{"formula": "GaF3(01-12) plus one GaF3 unit", "case": "ligand transfer F* + HCl → Cl* + HF, which hands Cl to the added Ga atom (originally bonded to 6 F), simulation cell with a 2.01 nm² cross-section parallel to the surface", "xc": "RPBE//r2SCAN+rVV10", "remark": "r2SCAN+rVV10 missed its lab check on barriers; a barrierless path may exist; a surface atom is also pulled from its site; the saddle may be that of another motion", "ΔE‡ relative to the adsorbed state [eV]": 0.52, "transition state energy with respect to the separated reactants [eV]": 0.53, "reverse barrier height referenced to the adsorbed products [eV]": 1.80}
{"formula": "ordered AlSb0.125As0.875", "sg": "F-43m", "case": "C_i, ordered phase of the alloy", "xc": "r2SCAN", "nearest-neighbor C-As distance (charge state +1) [angstrom]": 1.85, "nearest-neighbor C-As distance (charge state 0) [angstrom]": 1.86, "nearest-neighbor C-As distance (charge state -1) [angstrom]": 1.94, "nearest-neighbor C-Al distance (charge state -2) [angstrom]": 1.93}
{"formula": "a shorted capacitor of polar (Pca21) Hf0.5Zr0.5O2 (001) between N-ended TiN(111) electrodes", "case": "8 cation planes thick, ordered alloy, rock-salt TiN strained to fit the film, abrupt single-domain model, polarization counted from cubic fluorite, with 1 O added for each outermost cation at its top interface", "xc": "r2SCAN+rVV10", "remark": "not checked against measurements; an electrode reconstructed; sensitive to spin", "shift in the average of the top and bottom electron barriers on switching the polarization from down to up [eV]": -1.89}
{"formula": "SnO2 (P42/mnm) with P on 2.08% of the Sn sites (5.7×10²⁰ cm⁻³)", "case": "periodic array of neutral dopants, at the undoped r2SCAN lattice, no spin-orbit coupling", "xc": "LAK on r2SCAN geometries", "remark": "not checked against measurements", "free-electron count per dopant": 1}
{"formula": "hydroxyl-covered (0001) face of hexagonal La2O3 with an areal density of 10.0 OH nm⁻²", "case": "reaction O-TiCl3* + H2O → O-TiCl2(OH)* + HCl (co-reactant's ligand exchange; following O-H* + TiCl4 → O-TiCl3* + HCl; the grafted Ti is bonded to one O and two OH of the surface), cell cross-section 1.20 nm² parallel to the surface", "xc": "r2SCAN+rVV10", "Ti–O distance for the bond formed in the reaction, in the product [angstrom]": 1.93}
{"formula": "amorphous In-Ga-Zn oxide (In:Ga:Zn = 1:3:2)", "case": "nearest metal to an H on metal at an O vacancy holding one H (charge -1; with two electrons trapped on metals)", "xc": "LAK ΔSCF on r2SCAN geometries", "remark": "not checked against measurements; a learned potential made the glass; some sites may ionize in a larger cell; some sites aren't minima in HSE06; some sites include a lasting rearrangement of the glass; most sites are probably less stable than at charge +1", "1σ spread of the Zn 2p core-level binding-energy shift over 9 sites where that atom is Zn [eV]": 0.26}
{"formula": "gaseous Ge(hmds)(OH)", "case": "name: (bis(trimethylsilyl)amido)(hydroxo)germanium", "xc": "binary-encounter-Bethe (BEB) theory on Hartree-Fock orbitals with an ωB97M-V threshold", "remark": "not checked against measurements", "Maxwellian-averaged ionization rate coefficient at an electron temperature of 2 eV [m³/s]": 6.4e-16, "Maxwellian-averaged ionization rate coefficient at an electron temperature of 3 eV [m³/s]": 5.4e-15, "Maxwellian-averaged ionization rate coefficient at an electron temperature of 5 eV [m³/s]": 3.7e-14, "Maxwellian-averaged ionization rate coefficient at an electron temperature of 10 eV [m³/s]": 2e-13}
{"formula": "CHCN* → CHC* + N* on Al/Cu-terminated θ-CuAl2(101)", "xc": "RPBE//rev-vdW-DF2", "remark": "not checked against measurements; the surface itself rearranges", "ΔEr (each adsorbed species calculated separately) [eV]": 0.52}